{"formula": "Ca₂Ag₃Ga₃", "sg": "Pm", "xc": "DFT-PBE", "average DOS within approximately ±0.2 eV of the Fermi level [states/eV per atom]": 0.471}
{"formula": "Sc₂InB₂N₅", "sg": "Immm", "case": "at 6 GPa", "xc": "MACE-MPA-0 (machine-learned potential)", "atomic volume [Å3/atom]": 9.7}
{"formula": "wurtzite InAs", "sg": "P63mc", "xc": "DFT (LDA)", "incompressibility [GPa]": 59, "lab value": "InAs (4-coordinated, F-43m): bulk modulus = 59.2 GPa"}
{"formula": "ordered MgS₀.₄Se₀.₂Te₀.₄", "sg": "I-4m2", "xc": "DFT-PBE", "lowest Γ-point phonon frequency excluding acoustic modes (imaginary reported as negative) [cm⁻¹]": 41.06, "direction-averaged optical dielectric constant": 4.886, "direction-averaged n(0)": 2.210}